Q: What does ωB97M-V/SMD//B3LYP-D4 with 12 explicit outer waters give for the complex formation equilibrium [Co(C$_{2}$H$_{7}$NO)(H$_{2}$O)$_{4}$]³⁺ + C$_{2}$H$_{7}$NO ⇄ [Co(C$_{2}$H$_{7}$NO)$_{2}$(H$_{2}$O)$_{2}$]³⁺ + 2 H$_{2}$O in aqueous medium (ligand, in any protonation state: ethanolamine) (remark: this method missed its lab check; the method's mean absolute error on like measurements is 2.5 log units)?
A: The log10 of the binding constant at 25 °C is 12.1 and the standard Gibbs energy of reaction at 25 °C is -69.3 kJ/mol.

Task: estimate the r²SCAN-D4/SMD//B3LYP-D4 with 12 explicit outer waters result for aqueous complex formation ([VO(H$_{2}$O)$_{5}$]^2+ + HPO$_{4}$^2- = [VO(HPO$_{4}$)(H$_{2}$O)$_{4}$] + H$_{2}$O) (ligand, in any protonation state: phosphate) (remark: the same calculation in ωB97M-V/SMD missed its lab check; the method's mean absolute error on like measurements is 2.9 log units; a structure keeps a stray imaginary mode).
Answer: log10 of the binding constant at 25 °C 7.2

Q: What does LC-ωPBE-D3(BJ)/SMD//B3LYP-D4 with no outer waters give for the complex formation step Ba(H$_{2}$O)$_{9}$²⁺ + Cl⁻ ⇄ BaCl(H$_{2}$O)$_{7}$⁺ + 2 H$_{2}$O in aqueous medium (remark: the same calculation in ωB97M-V/SMD missed its lab check; the method's mean absolute error on like measurements is 10.4 log units)?
A: The log10 of the binding constant at 25 °C is 5.9.

Task: estimate the PBE0-D3(BJ)/SMD//B3LYP-D4 with no outer waters result for aqueous complex formation ([Ce(C$_{2}$O$_{4}$)(H$_{2}$O)$_{6}$]^2+ + C$_{2}$O$_{4}$^2- = [Ce(C$_{2}$O$_{4}$)$_{2}$(H$_{2}$O)$_{5}$] + H$_{2}$O) (ligand, in any protonation state: oxalate) (remark: the same calculation in ωB97M-V/SMD missed its lab check; the method's mean absolute error on like measurements is 10.0 log units).
Answer: log10 of the binding constant at 25 °C 18.6